Calculated properties

- C$_{8}$H$_{12}$ClN$_{3}$O in P$\bar{1}$, triclinic: r²SCAN r2SCAN gap without the coupling 3.85 eV
- C$_{15}$H$_{9}$BrClF$_{4}$IO$_{3}$ in P$\bar{1}$, triclinic: r²SCAN+rVV10 volume 12.2 Å³ per atom
- BiSe2 in C2/m: r²SCAN+rVV10 electron mass within layers 0.59 m_e, electron density of states mass 0.73 m_e, effective density of conduction states at 300 K 1.5e+19 per cm³, distance to the next conduction band 1.36 eV, hole mass 0.67 m_e, hole mass within layers 0.55 m_e
- CsNa3I4 in Cmmm: r²SCAN+rVV10 mean Bader basin volume (Cs) 37.8 Å³, mean Bader basin volume (Na) 11.2 Å³, mean Bader basin volume (I) 59.8 Å³